Ag2Br4Cl (#12) by r2SCAN+rVV10 -> electronic density of states at the Fermi level N(E_F) 0.26 per eV per atom